Computed values

| compound | symmetry | method | theoretical density [g/cm^3] | formation energy ΔE_cp relative to the most competing phases [meV atom⁻¹] | cohesive energy [eV/atom] | total density of states (TDOS) at E_F [per eV per atom] |
|---|---|---|---|---|---|---|
| MnNi8Zn3N3 (manganese nickel zinc nitride) | No. 51 | r²SCAN | 8.02 | 33 | 4.15 | 0.47 |